Calculated properties

Sb₃Te₄ [#166]
functional: HSE06+D3(BJ)
calculated electronic band gap: 0.00 eV

BaNiGe2 [Cmcm]
functional: DFT-HSE06
min. optical phonon freq. at Γ (imag. as negative): 75.30 cm⁻¹